| Crystal | Space group | System | Theory | Calculated band gap [eV] |
|---|---|---|---|---|
| monoclinic MgHgZn$_2$Se$_3$S | Cm | - | HSE06 | 1.85 |
| tetragonal Sc$_4$ZrRu$_5$ (110) surface | P4/mmm | 4.5 Å slab | HSE06 | 0.00 |
| orthorhombic Cd$_2$ZnS$_2$Te | Imm2 | - | r2SCAN | 0.96 |
| BaPt | P63/mmc | (11-20) surface, 12.5 Å film | SCAN+rVV10 | 0.00 |